Computed values

Within r²SCAN+rVV10, tetragonal Cu2BeGeSe4 (I-4) is found to have a theoretical energy band gap of 0.64 eV.
trigonal V4CrRh (P-3m1) was studied in DFT-r2SCAN, where its heat of formation equals -0.22 eV per atom.
triclinic LaHfO2(AsO4) (P-1) was studied in r²SCAN+rVV10, where its heat of formation equals -3.04 eV per atom.
triclinic Li21Mg6Mn5N20 (P1) was studied in r²SCANh, where its heat of formation equals -0.61 eV per atom.
Within DFT-r2SCAN, SrSc2TiS6 (Pnma) is found to have a theoretical direct gap E_g^dir of 1.24 eV.
Within DFT-r2SCAN, Mn2RuSn (I-4m2) is found to have a net spin moment of 0.00 μB/atom.
Within r²SCAN+U, rhombohedral Ga3VO6 (R3) is found to have a volumetric mass density of 6.03 g/cm^3 and an E_hull (compound itself excluded from the hull) of 35 meV per atom.
Within DFT-r2SCAN, tetragonal Mn2Fe5GaN8 (I-4m2) is found to have a bulk modulus B_0 of 164 GPa.
Within DFT-r2SCAN, a (10-10) slab of rhombohedral Cs4(CN)I3 (R3m) is found to have a surface energy σ of 0.13 J m⁻².
triclinic BaCoInO4 (P-1) was studied in r²SCAN+U, where its net spin moment equals 0.00 μB/atom.
Within r²SCAN+rVV10, rhombohedral BiAs (bismuth arsenide) (R-3m) is found to have a volumetric mass density of 8.20 g/cm^3, an E_hull (compound itself excluded from the hull) of 71 meV per atom, an atomisation energy per atom of 2.78 eV per atom and a D(E_F) of 0.08 per eV per atom.
monoclinic YZrAsS5 (P2_1) was studied in r²SCAN+rVV10, where its heat of formation equals -1.41 eV per atom.
orthorhombic Co6Pd3C (Fmmm) was studied in DFT-r2SCAN (remark: the magnetic order is undecided), where its highest magnetic moment on any atom equals 2.15 μ_B, its magnetic polarization J equals 0.00 T, its absolute spin polarisation at the Fermi level equals 0.00 % and its FM stabilisation energy against the most favourable competing order equals -1 meV per magnetic atom.
Within DFT-r2SCAN, trigonal Li2Zn3P2H2 (P-3m1) is found to have a net spin moment of 0.00 μB/atom.
orthorhombic Zn2Ga2O5 (C222_1) was studied in DFT-r2SCAN, where its mean atomic volume equals 10.6 Å³/atom.
Within r²SCAN+rVV10, CuMg3SbF5 (Pmn21) is found to have a heat of formation of -2.89 eV per atom.
Within r²SCAN+rVV10, ScTaF8 (P-1) is found to have a heat of formation of -3.81 eV per atom.
monoclinic VMoO5F (Pm) was studied in r²SCAN+rVV10, where its net spin moment equals 0.00 μB/atom.
cubic LiNO3 (lithium nitrate) (P4_332) was studied in DFT-r2SCAN, where its mean atomic volume equals 16.8 Å³/atom.
Within DFT-r2SCAN, orthorhombic TiMoPt2 (Pmmn) is found to have a mean atomic volume of 15.3 Å³/atom.
Within DFT-HSE06, AsTeCl (R3m) is found to have a theoretical direct gap E_g^dir of 1.79 eV.
Within r²SCAN+U, Sr3MnAsF5 (P63mc) is found to have an E(lowest collinear) − E(spin spiral) of 7.7 meV per magnetic atom, a spin rotation per unit length along the spiral propagation direction of 572 ° per nm, a real-space periodicity of the spiral magnetic order of 6 Å and a spin-spiral turn angle between the closest neighbors that turn, measured from collinear alignment of 60 degrees.
Within DFT-r2SCAN, tetragonal BaZnSnSe4 (P4/nbm) is found to have a theoretical energy band gap of 1.27 eV. When BaZnSnSe4 (orthorhombic) is measured, the band gap is 1.88 eV.
orthorhombic AgZn3ScSe5 (C222_1) was studied in r²SCAN+rVV10, where its volumetric mass density equals 5.11 g/cm^3, its E_hull (compound itself excluded from the hull) equals 96 meV per atom and its atomisation energy per atom equals 3.51 eV per atom.